First-principles data

Calculations on a surface O atom (bonded to 2 Hf; 0.7 Å below the adsorbate-free surface's top heavy atom) beside the adsorbed product of the step O-H* + (O)2Hf(C5H5)(NMe2)* → (O)3Hf(C5H5)* + HNMe2 (earlier: HfCp(NMe2)3 binds at O-H and loses NMe2 as HNMe2, then the grafted group loses NMe2 as HNMe2 to another O-H) on hydroxylated monoclinic HfO2(-111), with 2.3 terminal OH and 2.3 bridging OH per nm² (coverage 0.76 per nm²) with r2SCAN+rVV10 (remark: the product may have lower forms) yield an O-Hf bond length (min) of 1.96 angstrom and a maximum O–Hf bond length of 1.97 angstrom.